Computed values

Calculations on PbCd2SSe2 in P-3m1 (+1.2% biaxial strain in the (0001) plane) with PET-MAD-S 1.6 (machine-learned potential) yield an energy relative to the unstrained cell of 2.042 meV/atom and a mean in-plane stress, positive in tension of 1.138 GPa.

With PBE, we obtain for In3Na5O4 in Pmm2 (+1% uniaxial strain along [010]) an energy relative to the unstrained cell of 0.127 meV/atom and a uniaxial stress, positive in tension of 0.336 GPa.

Calculations on ordered Mg$_{0.4}$Zn$_{0.6}$O in Imm2 ((010)-plane biaxial strain: -1.5%) with SevenNet-0 (machine-learned potential) yield an energy relative to the unstrained cell of 3.648 meV/atom and a mean in-plane stress, positive in tension of -3.153 GPa.

With LDA+SOC, we obtain for 1T-SnSe2 in P-3m1 (-2% biaxial strain in the (0001) plane) an energy relative to the unstrained cell of 7.477 meV/atom and a mean in-plane stress, positive in tension of -2.513 GPa.

Calculations on Co$_{3}$LiO$_{6}$ in C2/m ((001)-plane biaxial strain: +1%) with PET-OMat-S (machine-learned potential) yield an energy relative to the unstrained cell of 2.071 meV/atom and a mean in-plane stress, positive in tension of 3.243 GPa.

Calculations on chromium(III) oxide (Cr$_{2}$O$_{3}$) in R$\bar{3}$c (-1.5% strain applied along the [0001] axis) with MACE-MPA-0 (machine-learned potential) yield an energy relative to the unstrained cell of 1.600 meV/atom and a uniaxial stress, positive in tension of -3.385 GPa.

With PBE, we obtain for Zr$_{2}$PbSrO$_{6}$ in Pmm2 ((010)-plane biaxial strain: -0.8%) an energy relative to the unstrained cell of 1.512 meV/atom and a mean in-plane stress, positive in tension of -1.954 GPa.

With PET-MAD-S 1.6 (machine-learned potential), we obtain for B20 RuGe in P213 (-3% uniaxial strain along [110], other dimensions held) an energy relative to the unstrained cell of 10.45 meV/atom and a uniaxial stress, positive in tension of -8.156 GPa.

With MACE-MPA-0 (machine-learned potential), we obtain for Ag$_{3}$V in Pm$\bar{3}$m (+1% strain applied along the [111] axis) an energy relative to the unstrained cell of 0.519 meV/atom and a uniaxial stress, positive in tension of 0.934 GPa.

Calculations on a two-dimensional structure of tantalum iridium telluride (TaIrTe$_{4}$) (ε$_{biax}$ = -0.5% in plane) with PET-OMat-S+D3(BJ) (machine-learned potential) yield an energy relative to the unstrained cell of 0.505 meV/atom and a mean in-plane stress, positive in tension of -0.422 N/m.

With r2SCAN, we obtain for Hf2SnSiO8 in I-4m2 (+4.5% biaxial strain in the (100) plane) an energy relative to the unstrained cell of 50.55 meV/atom and a mean in-plane stress, positive in tension of 14.22 GPa.

With PW91, we obtain for zinc blende indium(III) arsenide ((111)-plane biaxial strain: +1.2%) (remark: doubtful: it includes the strain energy of another functional's geometry) an energy relative to the unstrained cell of -3.674 meV/atom.

With PBEsol, we obtain for wurtzite InN in P63mc (+1% biaxial strain in the (0001) plane) an energy relative to the unstrained cell of 2.151 meV/atom and a mean in-plane stress, positive in tension of 2.444 GPa.

With CHGNet 0.3.0+D3(BJ) (machine-learned potential), we obtain for indium(III) oxide (In$_{2}$O$_{3}$) in Pbcn (-3.6% strain applied along the [001] axis) an energy relative to the unstrained cell of 6.789 meV/atom and a uniaxial stress, positive in tension of -4.864 GPa.

With PBEsol, we obtain for ordered NaBr$_{0.25}$Cl$_{0.75}$ in Pm$\bar{3}$m ((001)-plane biaxial strain: +4.5%) an energy relative to the unstrained cell of 12.65 meV/atom and a mean in-plane stress, positive in tension of 1.954 GPa.

Calculations on CdF2 in P42/mnm (+2.4% biaxial strain in the (001) plane) with PBE yield an energy relative to the unstrained cell of 4.574 meV/atom and a mean in-plane stress, positive in tension of 1.894 GPa.

Calculations on Ga$_{2}$AlInN$_{3}$P in Pm ((001)-plane biaxial strain: -3%) with RPBE yield an energy relative to the unstrained cell of 21.31 meV/atom and a mean in-plane stress, positive in tension of -7.703 GPa.

Calculations on ordered InAl$_{0.5}$Ga$_{0.5}$O$_{3}$ in Cm ((001)-plane biaxial strain: +0.75%) with PBEsol yield an energy relative to the unstrained cell of 1.056 meV/atom and a mean in-plane stress, positive in tension of 2.131 GPa.

Calculations on AlNbO4 in Cmmm (+2% uniaxial strain along [001]) with r2SCAN yield an energy relative to the unstrained cell of 4.911 meV/atom and a uniaxial stress, positive in tension of 7.610 GPa.

With PBEsol, we obtain for ordered SrHf$_{0.5}$Ti$_{0.5}$O$_{3}$ in P4/m (-0.5% strain applied along the [001] axis) an energy relative to the unstrained cell of 0.322 meV/atom and a uniaxial stress, positive in tension of -1.529 GPa.

With PBEsol, we obtain for a two-dimensional structure of SnSSe (ε$_{biax}$ = +1.2% in plane) an energy relative to the unstrained cell of 2.905 meV/atom and a mean in-plane stress, positive in tension of 0.976 N/m.

With MACE-MPA-0 (machine-learned potential), we obtain for CoNiAl2 in Cmcm (-1% biaxial strain in the (001) plane) an energy relative to the unstrained cell of 2.717 meV/atom and a mean in-plane stress, positive in tension of -3.780 GPa.

Calculations on NiCoFe$_{2}$ in Pmm2 (+2.4% shear, axes [001] and [010]) with EAM (force field) yield an energy relative to the unstrained cell of 0.162 meV/atom and a shear stress of 0.224 GPa.

Calculations on PbZrBa$_{2}$O$_{6}$ in Fm$\bar{3}$m ((001)-plane biaxial strain: -3%) with PBE yield an energy relative to the unstrained cell of 25.82 meV/atom and a mean in-plane stress, positive in tension of -9.232 GPa.